DFT results

## diamond cubic Si in #227, substitutional Ni dopant (Ni_Si), charge +1, spin 1/2, about C3v symmetry, nucleus: Si with 1 Ni at 2.29 Å and 3 Si at 2.35 to 2.39 Å, 2.29 Å from the atom with the most spin, mean of 3 alike
PBEsol on HSE06 geometries results
remark: sensitive to the k-mesh; rough, as it's sensitive to the k-mesh; the isotropic part lacks core polarization
isotropic ²⁹Si hyperfine coupling a: -8.38 MHz
axial ²⁹Si hyperfine coupling b (A∥ = a + 2b): -3.04 MHz